Crystal & Symmetry & Case & Theory & Remark & Result \\
\hline
(2,4-dimethylpentadienyl)(ethylcyclopentadienyl)ruthenium adsorbed on Co(0001), with a full layer of H in fcc hollows & - & coverage 1.19 per nm², intact & r²SCAN+rVV10 & not checked against measurements & E_slab+ads − E_slab − E_ads,free -0.97 eV \\
a-InGaO (In:Ga = 1:1) & - & O atom (neighbours Ga at 1.92 Å (which has 4 O), In at 2.12 Å (5 O), In at 2.15 Å (5 O); 2.53 Å from the defect) at an O vacancy (charge 0; the missing O was bonded to 3 Ga; nearest metals Ga at 1.5 Å, Ga at 1.7 Å, Ga at 2.5 Å, In at 3.0 Å and Ga at 3.3 Å), broadening width 1 eV, energies corrected to reproduce the experimental peak in ZnO & r²SCAN with half a core hole & not checked against measurements; a learned potential made the glass & O K-edge XANES peak height (absolute cross section, peak 1 of 4) 1.24 Mb; peak absorption cross section at the oxygen K edge (2nd peak out of 4) 0.66 Mb; O K-edge absorption cross section at the 3rd of 4 peaks 0.81 Mb; O K-edge absorption cross section at the 4th of 4 peaks 0.71 Mb \\
bare molybdenum(110) & - & reaction MoO2Cl2 → MoO2Cl* + Cl* at a full inhibitor layer of ethanethiol (bound by EtSH → C2H5S* + ½ H2; 5.9 per nm²), less one molecule per cell,, cell footprint 1.54 nm² & r²SCAN+rVV10 & not checked against measurements & ΔE, separated reactants → adsorbed products -3.74 eV \\
(100) face of bare copper & - & ordered monolayer of the alkyne C10H18 (R-C≡CH → RCC* + ½ H2, R = octyl), molecular coverage 4.51 nm⁻², 2 per periodic cell & r²SCAN+rVV10 on rev-vdW-DF2 geometries & not checked against measurements & monolayer formation energy per molecule from the uncoated substrate and the vapor (negative values favorable) -1.96 eV; WF of the uncoated surface 4.65 eV \\
the reaction HCN* → CH* + N* on Si-terminated Mo5Si3(110) & - & - & optB88-vdW//rev-vdW-DF2 & not checked against measurements & energy change of the surface reaction, each species adsorbed on its own -0.79 eV \\
amorphous Si3N4 with 4.3 NH2 and 4.3 NH per nm² & - & reaction HfI4 → HfI3* + I*, 1.16 nm² cell & ωB97M-V//r²SCAN+rVV10 & r2SCAN+rVV10 missed its lab check on barriers; its edge-sharing tetrahedra may be unusually reactive; one patch of a glass that a learned potential made; the saddle may be that of another motion; the slab has a lower form & transition-state energy relative to the separated reactants -0.69 eV \\
reaction TiCpCl3* → TiCpCl2* + Cl* on Si-terminated C49-TiSi2(021) (axes a < c < b) & - & - & RPBE//rev-vdW-DF2 & DFT didn't follow the whole path; the reactant is unbound in this method, so this means little & transition-state energy relative to the adsorbed reactant 0.19 eV \\
pair of neutral Ru and Cd atoms in vacuum & - & for the lowest-energy unrestricted determinant found & scalar-relativistic r²SCAN & - & net number of unpaired spins at a separation of 2.6 Å 4 \\
V_Ca on Ca-terminated C15-Al₂Ca(311) & - & unreconstructed surface, lowest-energy termination & RPBE & the same calculation in r2SCAN missed its lab check on pure metals' adatoms; its lowest form is Al vacancy plus Al on Ca's site; a lower path may exist; this ideal face wouldn't be stable in equilibrium & migration energy E_m for motion along [01̄1] 1.04 eV; ΔE_f + ΔE_m for diffusive transport along [01̄1], stoichiometric crystal at 300 °C 1.84 eV; migration barrier along [01̄1] relative to the lowest metastable state on the path 0.98 eV \\
gas-phase reaction TaOF3 → TaOF2 + F & - & - & a collision-limit estimate on CCSD(T)//PBE0-D3(BJ) & not checked against measurements & log10 of the upper-bound first-order rate constant (s⁻¹) in the high-pressure limit at 200 °C -51.4; log10 of the upper-bound first-order rate constant (s⁻¹) in the high-pressure limit at 300 °C -39.3; log10 of the upper-bound first-order rate constant (s⁻¹) in the high-pressure limit at 400 °C -30.9 \\
gas-phase dissociative ionization e⁻ + GeH2(OMe) → GeH(OMe) + H⁺ + 2 e⁻ & - & - & B2GP-PLYP-D3(BJ)//ωB97X-D3(BJ) & not checked against measurements & thermodynamic threshold (T = 0 K) 15.29 eV \\
dissociation of adsorbed SiH₂CH₃ into adsorbed CH₃ and SiH₂ on the Si-terminated CoSi₂(111) surface & - & - & harmonic transition-state theory on RPBE//rev-vdW-DF2 & - & log10(k_1/s⁻¹), forward step, T = 200 °C 3.8; log10(k_1/s⁻¹), forward step, T = 300 °C 5.2; log10(k_1/s⁻¹), forward step, T = 400 °C 6.2; log10(k_rev/s⁻¹) at 300 °C, per site at unit coverages 5.8 \\
bare ruthenium(0001) & - & bis(ethylcyclopentadienyl)ruthenium adsorbed on a full inhibitor layer of methanesulfonic acid (bound by MeSO3H → CH3SO3* + ½ H2; 5.7 per nm²), cell footprint 1.57 nm² & transition-state theory on optB88-vdW//r²SCAN+rVV10 & not checked against measurements; the reference layer relaxed to a lower form; with estimated vibrations & Arrhenius activation energy of molecular desorption at 250 °C 0.87 eV; log10(k_des/s⁻¹) for molecular desorption at 150 °C 7.9; log10(k_des/s⁻¹) for molecular desorption at 250 °C 9.9; log10(k_des/s⁻¹) for molecular desorption at 350 °C 11.2 \\
alpha-quartz SiO2 & P3221 & N on O's site next to Sn on Si's site, charge 0, spin 1/2, about C1 symmetry, nucleus: O with 2 Si at 1.61 to 1.62 Å, 2.65 Å from the atom with the most spin & r²SCAN on HSE06 geometries & in a test radical the isotropic part was over 25% off the all-electron value & a_iso(¹⁷O) -5.72 MHz; ¹⁷O anisotropic hfi parameter (A∥ − a)/2 -8.74 MHz \\
HfO2 & Pca21 & vacancy of O, on the O site with 4 Hf neighbours at a mean 2.18 Å, net spin 0 μB at charge +2 and 1 μB at charge +1, in a metastable form at charge +1 & HISS & such values missed their lab check & structural relaxation energy of the q = +2 state from the atomic positions of the q = +1 state 1.50 eV; Huang–Rhys factor for lattice relaxation after the charge-state change +1 → +2, evaluated in charge state +2 67; effective vibrational quantum ħΩ at charge +2 along the generalized coordinate Q between charge states +2 and +1 19 meV; structural relaxation energy of the q = +1 state from the atomic positions of the q = +2 state 1.59 eV; Huang–Rhys factor for lattice relaxation after the charge-state change +2 → +1, evaluated in charge state +1 63; effective vibrational quantum ħΩ at charge +1 along the generalized coordinate Q between charge states +2 and +1 22 meV \\
the reactant complex of the gas-phase ligand exchange CoCp2 + AlCl3 → CoCpCl + AlCpCl2 & - & doublet & r²SCAN-D4//ωB97X-D3(BJ) & not checked against measurements & enthalpy change from the free reactants at 298 K -92.9 kJ mol⁻¹ \\
otherwise H-covered Si(001)-2×1, with its top two layers of Ge & - & reaction Cl* + H* → HCl(g) (recombinative desorption; both atoms leave one Ge atom) with both atoms from the first of two neighbouring top atoms that aren't dimerised (GeH-Cl and GeH-H), cell cross-section 2.36 nm² parallel to the surface & r²SCAN+rVV10 & not checked against measurements & ΔE_rxn (separated products) 1.41 eV; E_rxn, adsorbed final state, no desorption 1.19 eV; desorption energy of the gaseous product 0.21 eV \\
gaseous CBr2I⁻ & - & singlet, anion of: dibromoiodomethyl radical & ωB97X-D3(BJ) & - & zero point energy (ZPE) 0.119 eV \\
LiNbO3 & R3c & LiNbO3-type structure, in shear on (11-20) along [1-100], other stresses relaxed & DFT (r2SCAN) & - & τ_true at shear strain γ = 1.4% 1.00 GPa; τ_true at shear strain γ = 3.5% 2.48 GPa; τ_true at shear strain γ = 7% 4.89 GPa; τ_true at shear strain γ = 10.5% 7.01 GPa; τ_true at shear strain γ = 14% 8.50 GPa; τ_true at shear strain γ = 15.8% 8.97 GPa \\
OH-terminated amorphous Al₂O₃ (7.2 OH nm⁻²) & - & reaction MoCl5 → MoCl4* + Cl* at a full inhibitor layer of methanethiol (bound by MeSH + OH* → CH3S* + H2O; 4.5 per nm²), 1.11 nm² periodic slab, gas held at 10 Pa & transition-state theory on HSE06-D3(BJ)//r²SCAN+rVV10 & not checked against measurements; from a constrained structure, not a true saddle; one patch of a glass that a learned potential made; the slab has a lower form; with estimated vibrations & log10(k/s⁻¹) from the adsorbed state at 400 °C 0.4 \\
bare tungsten(110) & - & reaction Hf(NMe2)4 → C8H23HfN4* + H* (by C-H scission; Hf(NMe2)4 = tetrakis(dimethylamido)hafnium) at a full inhibitor layer of C6H6 (bound by C6H6 → C6H5* + ½ H2; 2.7 per nm²), less one molecule per cell,, cell footprint 1.48 nm² & r²SCAN+rVV10 & - & net Bader charge of the reacting W atom at the TS 0.19 e; net Bader charge of the reacting C atom at the TS 0.11 e; net Bader charge of the reacting H atom at the TS -0.10 e \\
NiAl intermetallic & Pm3̄m, #221 & unsupported (110) film with a thickness of 1.82 nm, made, 9 atomic planes, ordered array of 8.6 N adatoms per nm² on the upper surface, at 300 K, current flow in the [001] direction & PBEsol on rescaled r²SCAN geometries & not checked against measurements & ballistic conductance per unit width at E − E_F = -0.2 eV 19.7 G₀/nm; ballistic conductance per unit width at E − E_F = -0.1 eV 18.7 G₀/nm; ballistic conductance per unit width at E − E_F = +0.1 eV 18.1 G₀/nm; ballistic conductance per unit width at E − E_F = +0.2 eV 18.2 G₀/nm \\
clean Al(110) surface after uptake of 13.3 S atoms/nm² & - & simulation cell with a 0.90 nm² cross-section parallel to the surface & r²SCAN+rVV10 & a rebuilt layer, which a real surface needn't reach & mean atoms-in-molecules (AIM) charge on added S attached to 3 Al and sitting more than 0.6 Å below the highest of them -1.63 e; average distance between added S and its bonded Al neighbors (3 in all, at least one more than 0.6 Å above it) 2.319 Å \\
gaseous i-C3F7I & - & name: heptafluoro-2-iodopropane & ωB97M-V//ωB97X-D3(BJ) & - & contribution of iodine 5p atomic orbitals to the molecular orbital holding the excess electron in the relaxed anion 58 %; contribution of carbon 2p atomic orbitals to the molecular orbital holding the excess electron in the relaxed anion 26 %; contribution of fluorine 2p atomic orbitals to the molecular orbital holding the excess electron in the relaxed anion 7 %; contribution of carbon 2s atomic orbitals to the molecular orbital holding the excess electron in the relaxed anion 5 %; √⟨r²⟩ of the excess-electron orbital at the anion's equilibrium structure 2.1 Å \\